| Crystal | Space group | System | Functional | Remark | Result |
|---|---|---|---|---|---|
| ordered Hf₀.₅Zr₀.₅SnSi₂O₈ | No. 115 | - | PBE | - | ΔE_f -2.62 eV per atom |
| CdSb₂ | No. 33 | (100) facet, 17.0 Å film | r2SCAN | - | ionisation energy 4.64 eV |
| ordered In₀.₄Ga₀.₄Al₀.₂P₀.₂As₀.₈ | No. 8 | - | r2SCAN | - | hole conductivity effective mass (directional harmonic mean) 0.319 m0; ΔE_mix vs. Imm2 Ga₄AlPAs₄ and Imm2 In₄AlPAs₄ 10.45 meV/atom |
| B₂C₂Y | No. 127 | - | PBEsol | - | ΔE_f -0.51 eV per atom |
| CoCu₂Ti | No. 47 | (110) facet, 8.7 Å film | PBE | doubtful | N(E) within ~0.2 eV of E_F 1.014 states/eV per atom; maximum spin magnetic moment on a single atom 0.421 μ_B; spin polarization around the Fermi energy -20.04 % |
| Al₃Cd₂CrS₈ | No. 166 | - | HSE06 | - | theoretical largest E_g near the Fermi energy 2.426 eV; theoretical HOMO-LUMO energy gap ΔE_HL 2.426 eV; maximum spin magnetic moment on a single atom 2.858 μ_B |
| Ta6Ni16Si7 | Fm-3m | - | r2SCAN | - | N(E) within ~0.4 eV of E_F 0.574 states/eV per atom |
| ordered In₀.₆Ga₀.₄P | No. 119 | - | PBE | - | unit cell dimension a 4.076 Å; cell length c 29.04 Å; crystal density 4.397 g/cc; mean NN distance 2.476 Å; average distance from In to its 4 nearest neighbors 2.558 Å |